Simulation summary

Formula  System  Method  Remark  (-1/-2) charge transition level above the Ge VBM [eV]
a Ge vacancy near the interface of GeO2 on Ge(001)  0.9 Å into the Ge from interface 1, at a site bonded to 2 Ge + 2 O  HISS  one site in one model; a metastable level in HSE06; includes a wider rearrangement of the stack; the carrier is trapped on other atoms nearby; not converged with the cell's size; the same calculation in HSE06 missed its lab check  0.61